Relaxed structures from a DFT study of interstitial H near the interface of amorphous HfO2 on monolayer WS2

They can include metastable forms and reference structures, such as a clean host or a free molecule. Learned potentials proposed many of the starting structures, and made any amorphous part.

A periodic cell (H17Hf92O192S64W32, charge +1), relaxed in HSE06+D3(BJ):
397
Lattice="12.6809 10.9819 0 -12.6808 10.9819 0 0 0 19.6542" pbc="T T T"
S 1.279 1.403 1.499
S -3.467 4.141 1.513
S -0.301 4.15 1.494
S 2.868 4.159 1.512
S -5.065 6.897 1.496
S -1.883 6.89 1.483
S 1.29 6.903 1.494
S 4.44 6.92 1.526
S 7.617 6.902 1.496
S -9.8 9.645 1.489
S -6.645 9.65 1.52
S -3.468 9.666 1.514
S -0.284 9.661 1.484
S 2.88 9.663 1.511
S 6.03 9.658 1.53
S 9.206 9.666 1.519
S -8.227 12.394 1.496
S -5.059 12.392 1.497
S -1.873 12.4 1.533
S 1.288 12.392 1.525
S 4.443 12.395 1.527
S 7.611 12.392 1.509
S 10.793 12.396 1.523
S -6.645 15.137 1.499
S -3.458 15.124 1.513
S -0.289 15.124 1.517
S 2.864 15.127 1.54
S 6.028 15.129 1.514
S -1.882 17.866 1.487
S 1.291 17.871 1.5
S 4.438 17.887 1.529
S -0.292 20.63 1.473
W -0.307 0.475 3.049
W 1.282 3.245 3.049
W -3.476 5.985 3.04
W -0.295 5.984 3.041
W -5.063 8.725 3.048
W -1.867 8.725 3.025
W 1.289 8.73 3.043
W -9.807 11.471 3.041
W -5.06 14.223 3.047
W -3.478 16.967 3.043
W -1.87 19.704 3.025
W 1.289 19.71 3.034
W -1.878 3.247 3.067
W -6.643 5.986 3.058
W 2.867 5.989 3.06
W 6.036 5.987 3.052
W -8.228 8.735 3.064
W 4.451 8.739 3.075
W 7.613 8.725 3.053
W -6.644 11.479 3.056
W -3.479 11.486 3.058
W -0.293 11.467 3.069
W 2.863 11.479 3.082
W 6.032 11.481 3.076
W 9.198 11.486 3.062
W -8.226 14.222 3.052
W -1.878 14.23 3.078
W 1.283 14.215 3.089
W 4.454 14.221 3.081
W 7.62 14.223 3.057
W -0.295 16.964 3.052
W 2.868 16.966 3.073
S 1.273 1.395 4.561
S -3.473 4.166 4.606
S -0.291 4.17 4.605
S 2.875 4.158 4.605
S -5.053 6.902 4.599
S -1.891 6.899 4.575
S 1.284 6.902 4.601
S 4.457 6.898 4.612
S 7.623 6.899 4.599
S -9.819 9.645 4.6
S -6.636 9.646 4.614
S -3.461 9.621 4.562
S -0.291 9.62 4.584
S 2.859 9.638 4.62
S 6.044 9.644 4.627
S 9.219 9.62 4.565
S -8.229 12.391 4.601
S -5.067 12.399 4.607
S -1.899 12.385 4.616
S 1.27 12.377 4.629
S 4.451 12.392 4.634
S 7.616 12.4 4.62
S 10.786 12.385 4.611
S -6.641 15.14 4.599
S -3.482 15.147 4.608
S 2.876 15.142 4.635
S 6.046 15.146 4.614
S -0.299 15.156 4.625
S -1.895 17.881 4.58
S 1.285 17.891 4.606
S 4.46 17.886 4.615
S -0.292 20.602 4.576
H 2.109 1.919 6.357
H -3.664 10.12 6.694
H 9.035 10.112 6.693
H -1.397 7.457 6.923
H -1.41 18.427 6.952
H -3.648 3.42 7.163
O 2.483 13.046 7.233
O -10.215 13.073 7.239
H -3.69 14.401 7.158
O -0.82 10.684 7.256
O 11.905 10.662 7.288
O -0.644 13.566 7.342
O -0.586 2.556 7.406
O -0.544 7.542 7.357
O -3.557 10.793 7.369
O 9.159 10.782 7.369
O -0.548 18.506 7.37
H -6.399 16.418 7.461
H 6.293 16.426 7.451
O -5.952 6.302 7.566
O 6.702 6.3 7.58
Hf -1.991 12.201 7.557
Hf 10.727 12.176 7.567
O 1.581 15.761 7.629
O 1.562 4.749 7.681
O 3.592 6.632 7.678
O 3.631 17.604 7.654
O 4.293 9.824 7.836
O -7.394 14.862 7.83
O 5.328 14.879 7.815
O -8.404 9.806 7.897
O -3.752 13.804 7.917
O 8.968 13.807 7.923
O -10.78 9.794 8.012
O 1.891 9.815 7.965
Hf 3.574 4.754 8.325
Hf 3.087 11.537 8.334
O -7.559 12.075 8.307
O 5.167 12.096 8.274
Hf 1.023 13.854 8.336
Hf 3.586 15.712 8.294
O -1.657 5.014 8.371
Hf -0.047 9.331 8.401
Hf -9.589 11.467 8.431
O -1.696 15.992 8.355
Hf -0.048 20.262 8.44
O -5.131 8.983 8.512
O 7.549 8.995 8.505
Hf 0.953 2.932 8.557
Hf 0.086 5.888 8.592
Hf 3.229 8.264 8.642
Hf 0.082 16.808 8.578
Hf -9.441 8.204 8.674
Hf -6.118 13.584 8.699
Hf 6.587 13.593 8.677
Hf -6.711 10.209 8.893
Hf 5.965 10.235 8.861
O 1.263 7.575 9.077
O 1.278 18.501 9.078
O 1.088 1.111 9.34
Hf -5.48 7.044 9.278
Hf 7.185 7.067 9.278
O -5.214 11.667 9.272
O 7.494 11.667 9.265
O 1.052 12.124 9.308
O -3.572 6.435 9.45
O -1.988 8.85 9.416
Hf -3.587 10.062 9.424
Hf 9.092 10.063 9.426
O -1.983 19.83 9.426
O -2.236 11.712 9.453
O 10.467 11.709 9.461
O -3.601 17.411 9.461
O 2.926 3.171 9.585
Hf -3.065 4.413 9.639
O -7.389 8.076 9.599
O 5.276 8.095 9.58
O 2.96 14.2 9.601
O -5.213 15.351 9.585
Hf -3.084 15.389 9.626
O 7.492 15.374 9.584
O 0.551 15.243 9.899
O 0.541 4.317 9.96
O 3.701 5.501 10.217
O 3.705 16.533 10.179
O 3.159 11.172 10.338
O 0.406 9.761 10.353
O -9.503 11.134 10.379
O 0.447 20.673 10.393
O -0.476 6.58 10.488
O 5.957 13.531 10.541
O -0.501 17.526 10.461
O -1.557 3.203 10.623
O -6.748 13.522 10.562
O -1.59 14.178 10.602
O 3.043 8.291 10.757
O -6.893 10.557 10.823
O 5.777 10.581 10.793
O 3.054 19.25 10.791
O -4.232 8.543 10.876
O 8.444 8.545 10.872
Hf -2.469 7.365 10.959
O 8.561 13.635 11.045
Hf -2.474 18.33 10.961
O -6.183 6.215 11.101
O 6.469 6.217 11.089
O -4.142 13.626 11.056
Hf 0.858 8.019 11.195
Hf 1.168 11.534 11.201
Hf 0.878 18.896 11.21
Hf 4.599 6.985 11.304
O -3.815 10.93 11.333
O 8.876 10.933 11.332
Hf -11.519 11.472 11.25
Hf -2.385 12.551 11.346
Hf 4.621 17.941 11.326
O -2.427 5.358 11.399
Hf 7.104 12.053 11.443
Hf 10.306 12.558 11.351
O -2.429 16.324 11.396
Hf 2.977 3.951 11.516
Hf -5.585 12.051 11.468
Hf 2.95 14.985 11.47
Hf -5.831 15.142 11.591
Hf 6.853 15.144 11.583
Hf -0.491 15.652 11.647
Hf -0.495 4.708 11.723
Hf -8.622 10.174 11.932
Hf 4.032 10.2 11.876
O 1.532 5.342 12.028
O 1.51 16.417 11.974
O 1.808 2.276 12.127
O 1.801 13.296 12.112
O -1.044 19.233 12.146
O -0.638 0.759 12.225
O -1.052 8.291 12.15
O -0.639 11.762 12.216
O -7.776 15.205 12.336
O 4.891 15.238 12.302
O -7.445 8.581 12.524
O 5.212 8.599 12.496
O -10.591 10.237 12.534
O 2.046 10.211 12.474
Hf -4.413 9.296 12.792
Hf 8.271 9.302 12.785
O -3.397 7.401 13.017
O 1.515 7.857 13.038
O -3.399 18.384 13.012
O -4.48 4.679 13.065
O -8.111 11.621 13.082
O 4.532 11.613 13.073
O -5.809 13.417 13.081
O 6.866 13.415 13.061
O -4.483 15.669 13.067
O 1.52 18.867 13.063
O 3.773 6.538 13.15
O -5.536 10.874 13.213
O 7.127 10.872 13.186
O 3.765 17.521 13.163
O -2.865 12.683 13.325
O 9.816 12.682 13.326
O -0.376 3.561 13.405
O -0.359 14.576 13.384
O 9.96 9.835 13.549
O -0.502 6.13 13.638
O -2.723 9.832 13.553
O 2.824 3.992 13.723
O 2.792 15.017 13.697
O -0.474 17.144 13.688
Hf 1.821 6.062 14.007
Hf 1.794 17.054 14.01
Hf -1.621 7.949 14.081
Hf -1.617 18.932 14.078
Hf 1.341 2.589 14.179
O -6.642 5.952 14.214
O 6.04 5.961 14.221
Hf -1.487 11.347 14.156
Hf 11.186 11.347 14.171
Hf 1.336 13.584 14.159
Hf 5.037 7.746 14.344
Hf -4.124 14.012 14.314
Hf 8.548 14.007 14.312
Hf -4.61 6.291 14.427
Hf -7.649 7.731 14.371
O -5.486 8.315 14.422
O 7.194 8.322 14.407
Hf 1.615 9.44 14.389
Hf -4.608 17.279 14.429
Hf 1.617 20.424 14.426
Hf 4.673 4.464 14.488
Hf -6.752 11.883 14.49
Hf 5.908 11.884 14.459
Hf 4.649 15.459 14.464
O -0.417 9.588 14.557
O -0.418 20.575 14.557
O -10.962 11.519 14.705
O 1.713 11.517 14.669
O 3.57 9.098 14.841
O -9.101 9.102 14.86
Hf -1.101 4.781 15.195
O -2.666 6.179 15.157
O -7.865 13.483 15.187
O 4.806 13.495 15.154
Hf -1.095 15.774 15.203
O -2.66 17.176 15.161
O 0.96 4.556 15.335
O 0.96 15.541 15.345
O -0.224 1.759 15.382
O 1.37 7.529 15.38
O -0.223 12.746 15.362
O 1.371 18.513 15.406
O -2.481 3.278 15.484
O -4.85 4.539 15.539
O 3.459 5.829 15.489
O -2.473 14.267 15.479
O -4.846 15.529 15.544
O 3.461 16.826 15.492
O -5.132 12.785 15.573
O 7.535 12.774 15.556
O -6.956 10.307 15.702
O 5.721 10.307 15.679
O -2.475 11.525 15.832
O 10.2 11.526 15.843
O -2.714 8.708 15.9
O 9.98 8.716 15.908
O 2.28 2.587 16.14
O 2.281 13.57 16.119
O -0.676 6.539 16.429
O -7.422 7.808 16.394
O 5.249 7.812 16.373
O -4.815 6.942 16.507
O 7.864 6.956 16.506
O -0.671 17.503 16.474
Hf -5.595 8.905 16.613
Hf 7.073 8.912 16.601
O 1.664 9.667 16.644
O -7.373 15.503 16.629
O 5.302 15.498 16.619
O -11.016 9.669 16.67
Hf 1.301 11.7 16.721
Hf -11.382 11.703 16.751
Hf -8.769 9.506 16.877
Hf 3.902 9.506 16.854
Hf -1.442 2.091 17.066
Hf -2.483 7.114 17.135
Hf -1.434 13.068 17.056
Hf -8.43 13.431 17.14
Hf 4.251 13.435 17.116
Hf -2.477 18.105 17.143
O -0.831 4.084 17.177
O -4.582 10.525 17.189
O 8.094 10.518 17.191
O -0.827 15.053 17.182
Hf 1.245 3.984 17.312
Hf 0.849 7.723 17.256
O -9.326 11.513 17.339
O 3.355 11.512 17.308
Hf 1.247 14.958 17.312
Hf 0.854 18.698 17.28
Hf -5.464 5.075 17.356
Hf -2.4 10.184 17.369
Hf 10.28 10.185 17.383
O -0.591 11.107 17.426
O 12.085 11.116 17.447
Hf -5.459 16.067 17.36
Hf 3.82 5.988 17.465
Hf -4.912 12.544 17.541
Hf 7.761 12.538 17.525
Hf 3.822 16.962 17.471
O 3.074 7.912 17.815
O 3.082 18.891 17.829
O 1.651 5.92 17.864
O 5.817 12.551 17.939
O 1.662 16.893 17.878
O 0.566 2.22 18.04
O -1.039 8.451 17.953
O -6.858 12.553 17.957
O 0.576 13.186 18.024
O -1.031 19.442 17.963
O 3.268 4 18.068
O 3.27 14.969 18.064
O -3.494 5.659 18.249
O -7.015 9.452 18.168
O 5.654 9.452 18.154
O -2.916 12.261 18.212
O 9.755 12.262 18.216
O -4.845 14.429 18.168
O 7.834 14.419 18.161
O -3.675 8.518 18.283
O 9.023 8.523 18.299
O -3.493 16.648 18.25
O -6.998 6.083 18.546
O 5.681 6.104 18.54
H -6.832 10.329 18.527
H 5.836 10.327 18.519
H -3.123 4.87 18.649
H -3.121 15.858 18.648
H -6.836 6.868 19.074
H 5.841 6.896 19.057
H -3.783 8.387 19.225
H 8.922 8.384 19.241

A periodic cell (H17Hf92O192S64W32, net moment 1 μB), relaxed in HSE06+D3(BJ):
397
Lattice="12.6809 10.9819 0 -12.6808 10.9819 0 0 0 19.6542" pbc="T T T"
S 1.25 1.409 1.507
S -3.473 4.136 1.532
S -0.298 4.135 1.535
S -5.077 6.897 1.52
S -1.89 6.877 1.507
S 1.284 6.881 1.525
S 7.604 6.889 1.511
S -9.815 9.623 1.494
S -0.296 9.644 1.503
S 2.868 9.647 1.525
S 6.016 9.646 1.541
S -3.485 9.656 1.542
S 9.194 9.658 1.526
S -5.084 12.379 1.544
S 1.276 12.379 1.534
S 4.432 12.386 1.534
S 7.6 12.386 1.519
S 10.782 12.394 1.539
S -6.667 15.117 1.545
S -3.474 15.11 1.533
S -0.303 15.111 1.527
S 2.854 15.119 1.547
S 6.018 15.126 1.527
S -1.893 17.855 1.496
S 1.279 17.858 1.507
S 4.431 17.889 1.549
S -0.303 20.627 1.487
S 2.864 4.133 1.571
S 4.426 6.899 1.552
S -6.66 9.664 1.568
S -8.235 12.391 1.581
S -1.889 12.386 1.551
W -1.878 8.713 3.048
W -9.868 11.444 3.026
W -1.882 19.695 3.032
W 1.274 19.693 3.043
W -0.315 0.475 3.067
W -1.891 3.238 3.092
W 1.275 3.218 3.104
W -6.655 5.977 3.076
W -3.487 5.977 3.062
W -0.305 5.973 3.071
W 2.858 5.974 3.099
W 6.03 5.983 3.078
W -8.244 8.733 3.094
W -5.077 8.718 3.08
W 1.28 8.717 3.062
W 4.441 8.728 3.091
W 7.604 8.718 3.062
W -6.647 11.481 3.137
W -3.485 11.475 3.087
W -0.302 11.455 3.083
W 2.854 11.469 3.091
W 6.021 11.472 3.084
W 9.186 11.478 3.072
W -8.228 14.218 3.133
W -5.064 14.217 3.084
W -1.887 14.219 3.094
W 1.273 14.204 3.097
W 4.443 14.212 3.089
W 7.608 14.215 3.07
W -3.485 16.958 3.056
W -0.305 16.953 3.06
W 2.855 16.956 3.083
S 1.266 1.369 4.62
S -3.49 4.156 4.626
S -0.308 4.158 4.638
S -5.066 6.888 4.621
S -1.904 6.889 4.6
S 1.273 6.897 4.63
S 4.452 6.897 4.639
S 7.622 6.899 4.615
S -9.845 9.642 4.615
S -3.467 9.609 4.589
S -0.299 9.611 4.602
S 2.851 9.632 4.633
S 6.036 9.638 4.637
S 9.21 9.612 4.573
S -1.898 12.376 4.635
S 1.263 12.368 4.638
S 4.441 12.383 4.641
S 7.604 12.391 4.629
S 10.772 12.372 4.627
S -3.479 15.146 4.631
S -0.304 15.147 4.635
S 2.865 15.131 4.643
S 6.032 15.134 4.627
S -6.628 15.156 4.641
S -1.902 17.875 4.588
S 1.272 17.878 4.616
S 4.443 17.874 4.631
S -0.304 20.592 4.583
S 2.852 4.154 4.664
S -6.651 9.62 4.66
S -5.047 12.399 4.654
S -8.146 12.444 4.788
H -7.343 12.956 5.81
H -3.659 10.111 6.7
H 9.02 10.113 6.692
H -1.425 7.432 6.971
H -1.422 18.411 6.961
H -3.68 3.407 7.159
O -10.195 13.018 7.238
O 2.47 13.015 7.241
H -3.682 14.39 7.165
O -0.808 10.658 7.281
O 11.875 10.658 7.276
O -0.634 2.571 7.352
O -0.557 7.516 7.373
O -3.55 10.785 7.374
O 9.134 10.784 7.369
O -0.642 13.555 7.354
O -0.557 18.496 7.37
H -6.39 16.41 7.463
H 6.283 16.413 7.463
O 1.589 4.767 7.636
O -5.968 6.292 7.574
O 6.714 6.292 7.577
Hf -1.973 12.177 7.569
Hf 10.709 12.179 7.562
O 1.581 15.747 7.637
O 3.624 6.619 7.666
O 3.62 17.599 7.666
O -8.393 9.796 7.842
O 4.288 9.797 7.842
O -7.365 14.854 7.81
O 5.312 14.867 7.82
O -3.751 13.797 7.927
O 8.935 13.798 7.922
O -10.794 9.777 7.974
O 1.888 9.778 7.975
Hf 1.035 2.86 8.348
Hf 3.587 4.731 8.309
Hf -9.61 11.497 8.336
Hf 3.076 11.503 8.336
O -7.518 12.074 8.252
O 5.153 12.076 8.276
Hf 3.58 15.711 8.309
O -1.691 5.008 8.353
Hf -0.046 9.287 8.421
Hf 1.026 13.84 8.353
O -1.694 15.989 8.356
Hf -0.05 20.268 8.416
O -5.136 8.98 8.506
O 7.545 8.982 8.504
Hf 0.087 5.823 8.583
Hf -9.449 8.225 8.648
Hf 3.233 8.227 8.649
Hf 0.085 16.805 8.585
Hf -6.096 13.577 8.691
Hf 6.571 13.577 8.682
Hf -6.72 10.214 8.864
Hf 5.959 10.217 8.864
O 1.273 7.521 9.076
O 1.271 18.504 9.076
O 1.05 1.12 9.312
Hf -5.493 7.047 9.279
Hf 7.188 7.053 9.281
O -5.202 11.659 9.273
O 7.48 11.658 9.269
O 1.037 12.102 9.318
O -1.993 8.838 9.426
Hf -3.595 10.053 9.428
Hf 9.086 10.055 9.423
O -1.993 19.82 9.423
O -3.592 6.427 9.455
O -2.234 11.698 9.464
O 10.448 11.699 9.458
O -3.594 17.409 9.457
O 2.952 3.212 9.606
Hf -3.081 4.404 9.623
O -7.399 8.082 9.588
O 5.282 8.084 9.59
O 2.947 14.19 9.607
O -5.209 15.36 9.588
Hf -3.081 15.387 9.628
O 7.474 15.361 9.586
O 0.543 4.254 9.897
O 0.539 15.238 9.9
O 3.711 5.533 10.196
O 3.706 16.514 10.198
O -9.522 11.158 10.339
O 3.153 11.157 10.34
O 0.429 9.706 10.374
O 0.428 20.693 10.368
O -0.493 6.543 10.468
O -6.743 13.518 10.55
O 5.94 13.52 10.548
O -0.492 17.527 10.471
O -1.59 3.19 10.604
O -1.593 14.173 10.61
O 3.045 8.282 10.77
O -6.905 10.563 10.796
O 5.776 10.564 10.797
O 3.045 19.265 10.768
O -4.241 8.534 10.875
O 8.44 8.535 10.873
Hf -2.475 7.346 10.958
Hf -2.475 18.33 10.957
O -6.202 6.213 11.099
O 6.48 6.215 11.101
O -4.145 13.619 11.051
O 8.539 13.621 11.051
Hf 0.868 7.944 11.195
Hf -11.517 11.507 11.206
Hf 1.162 11.505 11.209
Hf 0.867 18.933 11.193
Hf 4.607 6.977 11.315
O -3.819 10.921 11.336
O 8.864 10.922 11.333
Hf -2.389 12.546 11.348
Hf 10.293 12.546 11.344
Hf 4.606 17.957 11.312
O -2.428 5.339 11.393
O -2.429 16.324 11.395
Hf 2.959 3.982 11.483
Hf -5.592 12.042 11.455
Hf 7.091 12.043 11.45
Hf 2.96 14.96 11.485
Hf -0.489 4.667 11.649
Hf -5.838 15.136 11.586
Hf 6.845 15.135 11.583
Hf -0.489 15.651 11.653
Hf -8.649 10.191 11.881
Hf 4.031 10.194 11.881
O 1.514 5.398 11.984
O 1.514 16.373 11.988
O 1.799 2.295 12.117
O -1.049 8.256 12.145
O 1.798 13.275 12.121
O -1.049 19.242 12.144
O -0.643 0.767 12.214
O -0.646 11.747 12.218
O -7.788 15.214 12.322
O 4.894 15.212 12.322
O -7.471 8.595 12.51
O 5.211 8.597 12.51
O -10.616 10.232 12.5
O 2.067 10.233 12.505
Hf -4.414 9.294 12.787
Hf 8.268 9.295 12.785
O -3.402 7.396 13.015
O 1.521 7.873 13.046
O -3.401 18.378 13.014
O 1.521 18.854 13.044
O -4.489 4.68 13.065
O -8.129 11.616 13.063
O 4.551 11.617 13.064
O -5.818 13.409 13.071
O 6.865 13.409 13.069
O -4.489 15.661 13.065
O 3.768 6.533 13.159
O -5.551 10.866 13.202
O 7.132 10.867 13.198
O 3.767 17.513 13.155
O -2.872 12.677 13.326
O 9.812 12.678 13.323
O -0.366 3.582 13.384
O -0.369 14.563 13.387
O -2.723 9.828 13.548
O 9.959 9.829 13.545
O 2.795 4.02 13.707
O -0.482 6.153 13.676
O 2.797 14.999 13.71
O -0.483 17.134 13.674
Hf 1.795 6.066 14.003
Hf 1.796 17.047 14.002
Hf -1.62 7.944 14.077
Hf -1.62 18.927 14.076
Hf 1.333 2.596 14.161
O -6.647 5.956 14.221
O 6.033 5.958 14.223
Hf -1.494 11.343 14.159
Hf 11.188 11.344 14.155
Hf 1.333 13.577 14.163
Hf -4.135 14.005 14.311
Hf 8.547 14.005 14.308
Hf -4.614 6.29 14.427
Hf -7.654 7.738 14.353
Hf 5.029 7.743 14.354
O -5.492 8.315 14.414
O 7.191 8.316 14.413
Hf 1.614 9.443 14.4
Hf -4.614 17.273 14.427
Hf 1.615 20.424 14.399
Hf 4.65 4.474 14.471
Hf -6.773 11.882 14.468
Hf 5.91 11.881 14.466
Hf 4.652 15.453 14.47
O -0.42 9.588 14.554
O -0.419 20.57 14.552
O -10.966 11.517 14.686
O 1.713 11.517 14.689
O -9.112 9.098 14.855
O 3.568 9.097 14.857
Hf -1.102 4.785 15.193
O -2.668 6.186 15.159
O -7.879 13.49 15.165
O 4.804 13.488 15.166
Hf -1.101 15.766 15.193
O -2.668 17.166 15.158
O 0.953 4.555 15.34
O 0.954 15.537 15.34
O -0.228 1.76 15.363
O 1.365 7.531 15.39
O -0.229 12.741 15.367
O 1.365 18.513 15.388
O -2.481 3.279 15.475
O -4.85 4.541 15.542
O 3.448 5.832 15.495
O -2.482 14.261 15.477
O -4.852 15.523 15.542
O 3.452 16.818 15.491
O -5.146 12.776 15.562
O 7.536 12.777 15.561
O -6.964 10.308 15.692
O 5.718 10.305 15.686
O -2.483 11.521 15.835
O 10.199 11.521 15.83
O -2.711 8.709 15.905
O 9.97 8.708 15.901
O 2.276 2.588 16.126
O 2.276 13.569 16.128
O -7.433 7.809 16.381
O 5.249 7.809 16.383
O -0.678 6.525 16.456
O -4.82 6.95 16.509
O 7.86 6.948 16.507
O -0.678 17.507 16.454
Hf -5.611 8.907 16.604
Hf 7.072 8.907 16.604
O -7.382 15.498 16.624
O 5.3 15.498 16.622
O -11.02 9.667 16.656
O 1.66 9.667 16.659
Hf -11.384 11.7 16.731
Hf 1.296 11.7 16.734
Hf -8.78 9.505 16.866
Hf 3.901 9.504 16.867
Hf -1.443 2.086 17.052
Hf -2.483 7.117 17.14
Hf -1.444 13.068 17.056
Hf -8.436 13.435 17.124
Hf 4.245 13.433 17.124
Hf -2.484 18.098 17.138
O -0.836 4.074 17.175
O -4.591 10.516 17.193
O 8.091 10.518 17.188
O -0.836 15.056 17.176
Hf 1.239 3.979 17.309
Hf 0.848 7.718 17.265
O -9.331 11.512 17.322
O 3.351 11.512 17.323
Hf 1.24 14.96 17.309
Hf 0.848 18.7 17.263
Hf -5.467 5.078 17.357
Hf -2.404 10.182 17.375
Hf 10.278 10.182 17.37
O -0.598 11.111 17.433
O 12.083 11.11 17.429
Hf -5.467 16.059 17.357
Hf 3.814 5.981 17.469
Hf -4.923 12.537 17.529
Hf 7.759 12.539 17.528
Hf 3.815 16.963 17.466
O 3.073 7.908 17.823
O 3.072 18.89 17.819
O 1.651 5.914 17.872
O -6.867 12.553 17.944
O 5.814 12.55 17.945
O 1.652 16.895 17.868
O 0.564 2.21 18.025
O -1.036 8.455 17.956
O 0.565 13.192 18.029
O -1.038 19.437 17.953
O 3.261 3.991 18.068
O 3.263 14.973 18.066
O -7.026 9.443 18.166
O 5.655 9.453 18.161
O -2.927 12.26 18.21
O 9.755 12.26 18.206
O -4.851 14.421 18.162
O 7.829 14.421 18.163
O -3.5 5.662 18.252
O -3.659 8.52 18.3
O 9.017 8.52 18.293
O -3.499 16.643 18.25
O -7.006 6.088 18.545
O 5.675 6.085 18.547
H -6.842 10.311 18.542
H 5.837 10.329 18.523
H -3.13 4.874 18.656
H -3.129 15.855 18.653
H -6.847 6.868 19.081
H 5.837 6.862 19.087
H -3.754 8.386 19.243
H 8.921 8.392 19.237
